formula, space group, system, method, volume [Å³/atom]
HfWVC3, "P-3m1, #164", at a pressure of 5 GPa, MACE-MPA-0 (machine-learned potential), 10.4
In2GaAlO6, "P-6m2, #187", at a pressure of 6 GPa, SevenNet-l3i5 (machine-learned potential), 11.3
TiWO5, "Pm, #6", -, PET-OMat-S (machine-learned potential), 13.4
PbAl2ZrO6, "P4/mmm, #123", at a pressure of 8 GPa, PBE, 10.1
Ga2NAs, P3m1, -, PBEsol, 16.6
SnSi5, "P21/m, #11", +1% (001) biaxial strain, LDA, 22.2
Ge2BiSb3Te8, C222, -, PBE, 32.8
double hexagonal close-packed magnesium, -, P63/mmc starting geometry, PBEsol, 22.6